Calculated properties

Task: estimate the PET-OMAD-S (machine-learned potential) result for Bi3Pd6SbSe4 [Cm, monoclinic].
Answer: volume per atom 21.0 Å^3/atom

Task: estimate the PET-OMAD-S (machine-learned potential) result for Hg6SeTe5 [Cm, monoclinic].
Answer: volume per atom 33.6 Å^3/atom

Q: What does PBEsol give for Mn3FeCo4P4 [Pm]?
A: The volume per atom is 10.7 Å^3/atom.

Q: What does LDA+U give for TiHfSr2O6 [I4/m, tetragonal]?
A: The volume per atom is 12.3 Å^3/atom.